At the PBE level, trigonal ZrSi5C6 in P31m shows an elastic Debye temperature of 852.1 K.

At the PET-OMat-S (machine-learned potential) level, thiospinel NiCo2S4 (-3% axial strain in the [001] direction) shows an energy relative to the unstrained cell of 5.269 meV/atom and a uniaxial stress, positive in tension of -3.856 GPa.

According to LDA, trigonal Bi2TaS3 in P-3m1 (at 1 GPa) has a volume of 20.9 Å³/atom.

According to PBE, orthorhombic NbTi3Si4 in Pmmm (remark: doubtful: it includes the strain energy of another functional's geometry) has a formation energy of -0.46 eV/atom.

At the MACE-MPA-0 (machine-learned potential) level, TiSi in Cmmm (-0.5% biaxial strain in the (010) plane) (remark: without LO-TO splitting) shows a highest zone-center phonon frequency of 384 cm-1.

According to PBE, tetragonal ordered GeTe0.5Se0.5 in P4/mmm (remark: doubtful: it includes the strain energy of another functional's geometry) has a formation energy of -0.12 eV/atom.

At the PBEsol level, tetragonal KLaSn2O6 in I-42m shows a volume of 13.2 Å³/atom.

According to LDA, monoclinic Sn2Ge2SeTe3 in Cm (+1.6% axial strain in the [001] direction) has a mean electron effective mass of 0.14 m_e.